Simulation summary

r2SCAN meta-GGA run on F_O in amorphous In-Ga-Zn-O (In:Ga:Zn = 5:1:3), charge -1, as a fluoride ion, with two electrons trapped near it, with F bonded to Ga at 1.88 Å, Zn at 2.01 Å, In at 2.41 Å (remark: a learned potential made the glass; in a larger cell the conduction band may take its electrons) finished: highest harmonic vibrational frequency of the defect atoms (host fixed) = 483 cm⁻¹, Bader charge q_Bader of that F = -0.81 e
r2SCAN meta-GGA run on O_i defect in amorphous In-Ga-Zn oxide, cation ratio In:Ga:Zn = 2:3:1, charge -2, as an oxide ion, with O bonded to In at 2.08 Å, In at 2.12 Å, In at 2.20 Å (remark: a learned potential made the glass) finished: highest harmonic vibrational frequency of the defect atoms (host fixed) = 586 cm⁻¹, Bader charge q_Bader of that O = -1.26 e
r2SCAN meta-GGA run on oxygen interstitial defect in a-In-Ga-O, In/Ga = 3/1, charge -2, as an oxide ion, with O bonded to In at 2.11 Å, In at 2.15 Å, In at 2.22 Å, In at 2.51 Å (remark: a learned potential made the glass) finished: highest harmonic vibrational frequency of the defect atoms (host fixed) = 513 cm⁻¹, Bader charge q_Bader of that O = -1.28 e
r2SCAN meta-GGA run on F_i defect in amorphous In-Ga-Zn oxide, cation ratio In:Ga:Zn = 1:2:1, charge -1, as a fluoride ion, with F bonded to Ga at 2.18 Å, In at 2.19 Å, Zn at 2.49 Å (remark: a learned potential made the glass) finished: highest harmonic vibrational frequency of the defect atoms (host fixed) = 347 cm⁻¹, Bader charge q_Bader of that F = -0.81 e
r2SCAN meta-GGA run on O_i defect in amorphous In-Ga-Zn oxide, cation ratio In:Ga:Zn = 10:1:1, charge -2, as an oxide ion, with O bonded to In at 2.06 Å, In at 2.06 Å, In at 2.16 Å (remark: a learned potential made the glass) finished: highest harmonic vibrational frequency of the defect atoms (host fixed) = 595 cm⁻¹, Bader charge q_Bader of that O = -1.29 e
r2SCAN meta-GGA run on fluorine interstitial defect in a-Ga-Zn-O, Ga/Zn = 1/5, charge -1, as a fluoride ion, with F bonded to Zn at 2.03 Å, Zn at 2.05 Å (remark: a learned potential made the glass) finished: highest harmonic vibrational frequency of the defect atoms (host fixed) = 352 cm⁻¹, Bader charge q_Bader of that F = -0.80 e
r2SCAN meta-GGA run on substitutional F on the O site in amorphous Ga-Zn-O (Ga:Zn = 2:1), charge -1, as a fluoride ion, with two electrons trapped near it, with F bonded to Zn at 1.98 Å, Ga at 2.06 Å, Ga at 2.12 Å (remark: a learned potential made the glass; the ion has left its site, so it's more like an interstitial near a neutral vacancy) finished: highest harmonic vibrational frequency of the defect atoms (host fixed) = 450 cm⁻¹, Bader charge q_Bader of that F = -0.80 e
r2SCAN meta-GGA run on substitutional Cl on the O site in amorphous Ga-Zn-O (Ga:Zn = 5:1), charge +1, as a chloride ion, with Cl bonded to Ga at 2.15 Å, Ga at 2.59 Å (remark: a learned potential made the glass) finished: highest harmonic vibrational frequency of the defect atoms (host fixed) = 358 cm⁻¹, Bader charge q_Bader of that Cl = -0.62 e
r2SCAN meta-GGA run on Cl_O in amorphous In-Ga-Zn-O (In:Ga:Zn = 1:3:6), charge +1, as a chloride ion, with Cl bonded to Zn at 2.59 Å, In at 2.60 Å, In at 2.62 Å (remark: a learned potential made the glass) finished: highest harmonic vibrational frequency of the defect atoms (host fixed) = 234 cm⁻¹, Bader charge q_Bader of that Cl = -0.68 e
r2SCAN meta-GGA run on F_O defect in amorphous InGaZnO4 with a low mass density of 5.24 g cm⁻³, charge -1, as a fluoride ion, with two electrons trapped near it, with F bonded to Ga at 1.88 Å, Zn at 2.02 Å, Zn at 2.37 Å (remark: a learned potential made the glass; in a larger cell the conduction band may take its electrons) finished: highest harmonic vibrational frequency of the defect atoms (host fixed) = 465 cm⁻¹, Bader charge q_Bader of that F = -0.80 e
r2SCAN meta-GGA run on N on O's site in amorphous Ga2O3, charge -1, as a nitride ion, with N bonded to Ga at 1.91 Å, Ga at 1.93 Å, Ga at 2.02 Å, Ga at 2.23 Å (remark: a learned potential made the glass) finished: highest harmonic vibrational frequency of the defect atoms (host fixed) = 735 cm⁻¹, Bader charge q_Bader of that N = -1.60 e
r2SCAN meta-GGA run on incorporated water (one molecule, as H2O or two hydroxyls) in amorphous In-Ga-Zn-O with [In]:[Ga]:[Zn] = 2:1:3, charge 0, as two hydroxyls, with O bonded to Zn at 1.97 Å, Zn at 2.08 Å, In at 2.26 Å, and O bonded to Ga at 1.84 Å, Zn at 2.04 Å (remark: a learned potential made the glass) finished: highest harmonic vibrational frequency of the defect atoms (host fixed) = 3406 cm⁻¹, mean Bader charge on those oxygen atoms = -1.29 e
r2SCAN meta-GGA run on N on O's site in amorphous In-Zn oxide (In:Zn = 1:1), charge -1, as a nitride ion, with N bonded to In at 2.08 Å, In at 2.14 Å, In at 2.14 Å, In at 2.16 Å (remark: a learned potential made the glass) finished: highest harmonic vibrational frequency of the defect atoms (host fixed) = 656 cm⁻¹, Bader charge q_Bader of that N = -1.52 e
r2SCAN meta-GGA run on oxygen interstitial defect in a-In-Ga-O, In/Ga = 1/5, charge -2, as an oxide ion, with O bonded to Ga at 1.95 Å, Ga at 1.98 Å, Ga at 1.98 Å, In at 2.20 Å (remark: a learned potential made the glass) finished: highest harmonic vibrational frequency of the defect atoms (host fixed) = 555 cm⁻¹, Bader charge q_Bader of that O = -1.31 e
r2SCAN meta-GGA run on N on O's site in amorphous In-Zn oxide (In:Zn = 1:5), charge -1, as a nitride ion, with N bonded to Zn at 1.90 Å, Zn at 1.95 Å, Zn at 1.96 Å, Zn at 1.96 Å (remark: a learned potential made the glass; in a larger cell the conduction band may take its electrons) finished: highest harmonic vibrational frequency of the defect atoms (host fixed) = 645 cm⁻¹, Bader charge q_Bader of that N = -1.50 e
r2SCAN meta-GGA run on substitutional Cl on the O site in amorphous In-Ga-O (In:Ga = 1:2), charge +1, as a chloride ion, with Cl bonded to Ga at 2.31 Å, Ga at 2.43 Å, Ga at 2.53 Å (remark: a learned potential made the glass) finished: highest harmonic vibrational frequency of the defect atoms (host fixed) = 287 cm⁻¹, Bader charge q_Bader of that Cl = -0.64 e
r2SCAN meta-GGA run on one added water molecule (whole or as two hydroxyls) in amorphous In-Ga oxide (In:Ga = 2:1), charge 0, as two hydroxyls, with O bonded to Ga at 1.86 Å, In at 2.16 Å, and O bonded to Ga at 1.87 Å, In at 2.17 Å (remark: a learned potential made the glass) finished: highest harmonic vibrational frequency of the defect atoms (host fixed) = 3097 cm⁻¹, mean Bader charge on those oxygen atoms = -1.32 e
r2SCAN meta-GGA run on substitutional Cl on the O site in amorphous Ga-Zn-O (Ga:Zn = 1:2), charge +1, as a chloride ion, with Cl bonded to Zn at 2.40 Å, Ga at 2.44 Å, Zn at 2.64 Å, Zn at 2.79 Å (remark: a learned potential made the glass) finished: highest harmonic vibrational frequency of the defect atoms (host fixed) = 264 cm⁻¹, Bader charge q_Bader of that Cl = -0.67 e
r2SCAN meta-GGA run on F_O in amorphous In-Ga-Zn-O (In:Ga:Zn = 1:3:2), charge -1, as a fluoride ion, with two electrons trapped near it, with F bonded to Ga at 1.90 Å, Ga at 2.16 Å, Ga at 2.17 Å (remark: a learned potential made the glass; in a larger cell the conduction band may take its electrons) finished: highest harmonic vibrational frequency of the defect atoms (host fixed) = 441 cm⁻¹, Bader charge q_Bader of that F = -0.80 e
r2SCAN meta-GGA run on Cl_i defect in amorphous In-Ga-Zn oxide, cation ratio In:Ga:Zn = 1:1:2, charge -1, as a chloride ion, with Cl bonded to Zn at 2.25 Å, Zn at 2.37 Å, Zn at 2.55 Å (remark: a learned potential made the glass) finished: highest harmonic vibrational frequency of the defect atoms (host fixed) = 280 cm⁻¹, Bader charge q_Bader of that Cl = -0.65 e
r2SCAN meta-GGA run on one added water molecule (whole or as two hydroxyls) in amorphous In-Ga oxide (In:Ga = 1:1), charge 0, as two hydroxyls, with O bonded to In at 2.15 Å, Ga at 2.19 Å, In at 2.34 Å, and O bonded to In at 2.21 Å, In at 2.29 Å (remark: a learned potential made the glass) finished: highest harmonic vibrational frequency of the defect atoms (host fixed) = 3680 cm⁻¹, mean Bader charge on those oxygen atoms = -1.27 e
r2SCAN meta-GGA run on F_O in amorphous In-Ga-Zn-O (In:Ga:Zn = 3:2:1), charge +1, as a fluoride ion, with F bonded to Ga at 1.93 Å, Zn at 1.97 Å, In at 2.40 Å (remark: a learned potential made the glass) finished: highest harmonic vibrational frequency of the defect atoms (host fixed) = 433 cm⁻¹, Bader charge q_Bader of that F = -0.79 e
r2SCAN meta-GGA run on incorporated water (one molecule, as H2O or two hydroxyls) in amorphous In-Ga-Zn-O with [In]:[Ga]:[Zn] = 3:1:2, charge 0, as two hydroxyls, with O bonded to Zn at 1.90 Å, Zn at 1.96 Å, and O bonded to Zn at 1.93 Å, Zn at 2.04 Å, Zn at 2.13 Å (remark: a learned potential made the glass) finished: highest harmonic vibrational frequency of the defect atoms (host fixed) = 3654 cm⁻¹, mean Bader charge on those oxygen atoms = -1.27 e
r2SCAN meta-GGA run on chlorine interstitial defect in a-In-Zn-O, In/Zn = 2/1, charge -1, as a chloride ion, with Cl bonded to Zn at 2.41 Å, Zn at 2.56 Å, In at 2.70 Å, In at 2.72 Å, In at 2.97 Å (remark: a learned potential made the glass) finished: highest harmonic vibrational frequency of the defect atoms (host fixed) = 251 cm⁻¹, Bader charge q_Bader of that Cl = -0.68 e